Calculated properties

With transition-state theory on HSE06-D3(BJ)//r²SCAN+rVV10, we obtain for the reaction O-H* + MoO2Cl2 → O-MoO2Cl* + HCl at a full inhibitor layer of pivalic acid (bound by tBuCOOH + OH* → C5H9O2* + H2O; 2.8 per nm²) on amorphous SiO2 with 4.1×10¹⁴ OH/cm² (1.45 nm² cell, gas at 10 Pa) (remark: not checked against measurements; one patch of a glass that a learned potential made; the slab has a lower form; with estimated vibrations) a log10(r_net / s⁻¹) per site at 250 °C, competing reactions neglected of -0.6, a log10(r_net / s⁻¹) per site at 400 °C, competing reactions neglected of -0.6 and a log10(r_net / s⁻¹) per site at 550 °C, competing reactions neglected of -0.6.